Calculated properties

CuCr2TeSe2Cl (P41) | r2SCAN | volume: 21.5 Å³ per atom
MgB₂F₈ (P3̄m1, No. 164) | vdW-DF-cx | volume: 10.9 Å³ per atom